| compound | symmetry | functional | plasma frequency [eV] | root-mean-square Fermi velocity [×10⁵ m/s] | product of resistivity and mean free path [×10⁻¹⁶ Ω m²] | minimum plasma frequency [eV] | maximum plasma energy ħω_p [eV] | ρλ product along the best axis [×10⁻¹⁶ Ω m²] |
|---|---|---|---|---|---|---|---|---|
| Rh2HfAl | I4/mmm | r2SCAN meta-GGA | 4.82 | 7.08 | 15.3 | 2.05 | 7.83 | 5.99 |
| ScPt6Sn | P4/mmm | r2SCAN meta-GGA | 3.66 | 4.04 | 16.8 | 3.62 | 3.73 | 16.3 |